When tetragonal MnFe2MgN (manganese iron magnesium nitride) [P4/mmm, tetragonal] (+2% biaxial (001) strain at constant perpendicular cell length) is calculated with DFT (PBEsol), the computed band gap is 0.00 eV.